Simulation summary

With HSE06-D3(BJ)//r²SCAN+rVV10, we obtain for the reaction NH3(g) + CH3* → NH2* + CH4(g) (exchange with a surface group; the molecule's H atom bonds to the surface group's C atom, and the rest of the molecule stays on the surface) at a surface Ga atom on otherwise clean GaN(11-20) (a neighbouring N bears H, 1.14 nm² cell) (remark: not checked against measurements) a binding energy before reaction (negative if bound) of -1.78 eV and a net reaction energy including product desorption, from separated reactants to separated products of 0.31 eV. Calculations on the etch step (*Si)2(*SiH)CH + HCl(g) → (*Si)2CH2 + *SiHCl (HCl breaking the C-Si dimer bond; C in place of the reacting Si atom) on Si(100)-(2×1), with one H on each dimer atom (1.18 nm² cell) with r²SCAN+rVV10 (remark: not checked against measurements) yield a binding energy of the reactant to the surface (negative if bound) of -0.24 eV and an energy of the product state with respect to the non-interacting reactants of -1.85 eV.